Computed values

oxygen-deficient brookite TiO2 with 1 O vacancy and 1 Ti-site Ca per 16 f.u., stress-free, lowest-energy arrangement identified by DFT-PBEsol (remark: the same calculation in r2SCAN+rVV10 missed its lab check; the rutile cell can't hold a distortion that may lower it; these methods wrongly put other TiO2 phases below rutile; the brookite cell's phonons weren't tested) → energy relative to rutile -63.7 meV per formula unit
anatase TiO2 with 2 La for Ti and 1 O vacancy in 16 formula units, lowest arrangement found, stress-free by DFT (LDA) (remark: the same calculation in r2SCAN+rVV10 missed its lab check; the rutile cell is partly reconstructed; the rutile cell can't hold a distortion that may lower it; the anatase cell is partly reconstructed; these methods wrongly put other TiO2 phases below rutile) → energy relative to rutile -59.5 meV per formula unit
anatase-phase TiO2 in which 1 Y and 1 V replace Ti atoms in a cell of 8 formula units, stress-free, lowest-energy arrangement identified by r2SCAN+rVV10 (remark: this method missed its lab check; functionals give different forms of the rutile cell; these methods wrongly put other TiO2 phases below rutile) → energy relative to rutile -9.2 meV per formula unit
α-PbO2-type TiO2 with 4 Si for Ti in 8 formula units, one quasi-random cell, stress-free by DFT (LDA) (remark: the same calculation in r2SCAN+rVV10 missed its lab check; these methods wrongly put other TiO2 phases below rutile; the α-PbO2-type cell's phonons weren't tested) → energy relative to rutile -6.8 meV per formula unit
α-PbO2-phase TiO2 with 1 Al on the Ti sublattice and 1 F on the O sublattice per 8-f.u. supercell, stress-free, lowest-energy arrangement identified by DFT-PBEsol (remark: the same calculation in r2SCAN+rVV10 missed its lab check; these methods wrongly put other TiO2 phases below rutile; the α-PbO2-type cell's phonons weren't tested) → energy relative to rutile -6.0 meV per formula unit
anatase-phase TiO2 in which 1 Y and 1 Sb replace Ti atoms in a cell of 8 formula units, stress-free, lowest-energy arrangement identified by r2SCAN+rVV10 (remark: this method missed its lab check; these methods wrongly put other TiO2 phases below rutile) → energy relative to rutile 34.5 meV per formula unit
α-PbO2-type TiO2 with 1 Ce for Ti in 8 formula units, stress-free by DFT-PBEsol (remark: the same calculation in r2SCAN+rVV10 missed its lab check; the α-PbO2-type cell is partly reconstructed; these methods wrongly put other TiO2 phases below rutile; the α-PbO2-type cell's phonons weren't tested) → energy relative to rutile -56.3 meV per formula unit
anatase TiO2:Zn (1 Zn replacing Ti, 1 O vacancy, 16-formula-unit cell), stress-free, lowest-energy arrangement identified by HSE06 on r2SCAN+rVV10 geometries (remark: the same calculation in r2SCAN+rVV10 missed its lab check; these methods wrongly put other TiO2 phases below rutile) → energy relative to rutile -68.3 meV per formula unit